Computed values

ordered BeSn0.5Si0.5As2 (space group #82), +1.6% biaxial strain in the (110) plane / DFT (r2SCAN) / lowest ω_opt(Γ) (< 0 if imaginary) 101.9 1/cm
ordered Sn0.5Ge2.5N4 (space group #216), +1.6% biaxial strain in the (001) plane / DFT (PBEsol) (remark: without LO-TO splitting) / top zone-centre optical mode 859 1/cm